DFT results

[SCAN+rVV10] BaMg4Pb2Si (barium magnesium lead silicide) (P4/mmm): formation enthalpy = -0.38 eV per atom
[DFT-PBEsol] Pd3Ag (Pm-3m), -0.75% biaxial strain in the (001) plane (remark: doubtful): average Fermi velocity = 3.127 10⁵ m/s
[RPA@r²SCAN] intermetallic Sc2RhZn (Fm-3m): formation enthalpy = -0.67 eV per atom
[rev-vdW-DF2] ordered Si0.5Ge0.125Sn0.375 (Pmm2), at 0.5 GPa: DOS near EF (about ±0.2 eV) = 0.042 states/eV per atom
[DFT-PBEsol] Zn3Mg3S2Se4 (Cm): Hill shear modulus = 21.04 GPa, E_Hill = 56.38 GPa, highest Γ-point phonon frequency of the simulation cell = 357.4 cm-1, Poisson's ratio (Hill) = 0.340, polycrystalline P-wave velocity = 4.717 km s⁻¹, transverse wave speed cT in a polycrystalline solid = 2.322 km s⁻¹
[DFT (LDA)] RuAgZn2 (P4/mmm), on the lattice of RuCuZn2: DOS near EF (about ±0.2 eV) = 0.343 states/eV per atom
[DFT (r2SCAN)] AlB2-type Ga2Ba: e-ph resistivity at 300 K (I ∥ ab) = 67.05 uOhm cm, c-axis resistivity due to electron-phonon scattering at 300 K = 224.3 uOhm cm, total EPC strength λ = 0.524, electron mean free path (EMFP) at 300 K = 3.698 nm
[DFT (r2SCAN)] Al6Si5 (aluminum silicide) (R-3c): cell volume per atom = 19.2 Å³/atom